Computed values

Ru2YGeSi(100) surface (#107), 6.2 Å film; optB88-vdW (remark: doubtful: it includes the strain energy of another functional's geometry); surface energy γ: 2.13 J m-2
Mn2MgP2O8F2 (#1), neutral manganese vacancy defect (site 2 of 2), 30-atom cell; DFT (LDA); net spin magnetization integrated over the cell: 9 μ_B; largest on-site spin moment: 2.970 μ_B
ordered Cd0.5Zn0.5O (#33), substitutional silver on the cadmium site, 1 in 8; r²SCAN+D3(BJ)-ATM; theoretical occupied-unoccupied gap: 0.124 eV
Li2VGeO5 (P4/nmm), Mg substituting for Li, 25% Mg; DFT (r2SCAN); net spin magnetization integrated over the cell: 3 μ_B; largest on-site spin moment: 1.163 μ_B
Co3ZrSc2(110) surface (#123), 8.8 Å film; r²SCAN+rVV10 (remark: doubtful: it includes the strain energy of another functional's geometry); surface energy γ: 2.18 J m-2
Cd5S3Te2 (Cm), neutral S vacancy (site 2 of 3), 30-atom cell, from the pure elements; hybrid DFT (HSE06); formation enthalpy: 2.98 eV
ZnBeMgTe3(11-20) surface (#156), 8.5 Å film; hybrid DFT (HSE06); surface energy γ: 0.25 J m-2
In5AgAu3 (#119); DFT (r2SCAN); a-axis lattice constant: 4.633 Å; c-axis length: 19.36 Å; ρ_calc: 10.17 g/cm^3; mean distance to the closest neighbouring atom: 2.800 Å; separation of the closest pair of atoms: 2.774 Å